We ran r²SCAN on a Mo<sub>W</sub> center in monoclinic CrWN<sub>2</sub> (Cm) (site fraction 1/8) (remark: doubtful: it includes the strain energy of another functional's geometry) and found that its substitutional energy is -0.34 eV.
We ran r²SCAN on a tetragonal La<sub>2</sub>NiAl<sub>4</sub>Ge<sub>2</sub>(100) slab (I4/mmm) (thickness t = 6.3 Å) and found that its surface energy γ is 1.09 J/m^2.